DFT results

With LAK, we obtain for BiScO3 (R3c) (at 2.5 GPa) a computed direct band gap of 3.729 eV.
With optB88-vdW, we obtain for LiAgCl2 (R-3m, rhombohedral) (uniaxially strained by -0.8% along [1-100]) a computed band gap E_g of 2.66 eV.